Computed values

Within PW6B95-D3(BJ)//ωB97X-D3(BJ), the gas-phase ligand exchange Ti(CH3)Cl3 + SiCl4 → TiCl4 + SiCl3CH3 (remark: not checked against measurements) is found to have an activation enthalpy at 298 K relative to the separated reactants on the singlet surface of 125.2 kJ/mol.
Within PBE0-D3(BJ)//ωB97X-D3(BJ), the gas-phase protolysis WCl5 + H2O2 → W(OOH)Cl4 + HCl (remark: the same calculation in ωB97M-V missed its lab check on activation energies; strong spin-orbit coupling is left out) is found to have an activation enthalpy at 298 K relative to the separated reactants on the doublet surface of 3.6 kJ/mol.
the gas-phase protolysis RuO(NH2)2F2 + NH3 → RuO(NH2)3F + HF was studied in CCSD(T)//ωB97X-D3(BJ) (ωB97X-V for some structures) (remark: the same calculation in ωB97M-V missed its lab check on activation energies; its basis overbinds saddles with such heavy atoms, so the barrier is probably too low), where its activation enthalpy at 298 K relative to the separated reactants on the singlet surface equals 18.3 kJ/mol.
the gas-phase ligand exchange Cu(acac)2 + Si2H6 → CuH(acac) + CH3C(O)CHC(CH3)OSiH2SiH3 (acac: acetylacetonate) was studied in r2SCAN-D4//ωB97X-D3(BJ) (remark: not checked against measurements; the saddle lies below the separated products; a lower saddle may exist), where its activation enthalpy at 298 K relative to the separated reactants on the doublet surface equals 73.8 kJ/mol.